DFT results

Ruddlesden-Popper form of Sr₄Zr₃O₁₀, (001) film at -2% biaxial strain, space group P21/c by r²SCAN+rVV10 (remark: not checked against measurements; the Ruddlesden-Popper cell can't hold tilts that may lower it) → energy of the strained cell relative to the stress-free cell 140.3 meV per formula unit, mean in-plane stress σ∥ (tension positive) -4.4 GPa